compound  space group  system  functional  remark  result
ordered AlP0.5As0.5  Cm, monoclinic  (010)-oriented surface, 4.0 Å film  HSE06+D4  -  theoretical minimum vertical band gap 2.930 eV
ordered PtGe0.5Si0.5  Pmn21, orthorhombic  (100)-oriented surface, 5.4 Å film  PW91  doubtful: it includes the strain energy of another functional's geometry  surface energy γ 1.32 J m-2
HfRu  -  film, in (110) orientation,, about 11 Å thick, with Ga for the outermost Hf  revPBE  -  near-Fermi-level density of states (DOS, window half-width ≈ 0.2 eV) 0.349 states/eV per atom
VAlBi  P3112, trigonal  (0001)-oriented surface, 7.2 Å film  vdW-DF-cx  -  workfunction 3.94 eV